Computed values

Calculations on hexagonal Mg$_{7}$In intermetallic (space group No. 187) with PBEsol yield an electron-phonon resistivity at 300 K of 8.1 uOhm cm.
Calculations on LaAuZnAl2 (space group I-4m2) with PBEsol yield an electron-phonon resistivity at 300 K of 19.1 uOhm cm.
Calculations on orthorhombic TiTaRe$_{2}$ intermetallic (space group No. 47) with PBEsol yield an electron-phonon resistivity at 300 K of 6.3 uOhm cm.
Calculations on tetragonal Ba$_{2}$SrZn intermetallic (space group No. 123) with r²SCAN yield an electron-phonon resistivity at 300 K of 51.3 uOhm cm.